Computed values

1. freestanding (100)-oriented tetragonal Hf0.5Zr0.5O2 (P42/nmc) thin film with a thickness of 8 cation layers, indexing basis (a, b, c) = (3.6, 3.6, 5.2) Å, interleaved Hf and Zr planes, ε∥ = +1.5% (biaxial), both faces bare: PBEsol on r2SCAN+rVV10 geometries (remark: not checked against measurements; the film left that phase as it relaxed, and what it became depends on the search) slab excess energy over the equally strained bulk, divided by the combined area of both faces 1.204 J m-2, relative energy (unstrained monoclinic P21/c bulk taken as zero) 481.8 meV per cation, absolute electrostatic potential energy difference between the vacuum regions on either side of the slab 0.00 eV
2. a free-standing (001) film of 4 cation layers cut from tetragonal (P42/nmc) ZrO2, indexed on a 3.6 × 3.6 × 5.2 Å cell, with 2 × (O replaced by 2 F) on each face per 26 Å² cell: one-shot HSE06 on r2SCAN+rVV10 orbitals and geometries (remark: not checked against measurements; the film left that phase as it relaxed, and what it became depends on the search) surface excess energy per unit area, averaged over the top and bottom surfaces and referenced to the crystal and free HF and H2O at 0 K -1.324 J m-2, formation energy relative to bulk monoclinic P21/c and gas-phase HF and H2O at 0 K -437.2 meV per cation, reaction energy ΔEr of the pristine film with HF, releasing H2O, per O replaced by 2 F (negative if favourable) -2.079 eV
3. a free-standing (111) film of 5 cation layers cut from polar orthorhombic (Pca21) HfO2, polar axis c, at -1.5% biaxial strain, bare: PBEsol on r2SCAN+rVV10 geometries (remark: not checked against measurements; includes the effect of the field from its faces' net charge) slab excess energy over the equally strained bulk, divided by the combined area of both faces 1.365 J m-2, relative energy (unstrained monoclinic P21/c bulk taken as zero) 451.2 meV per cation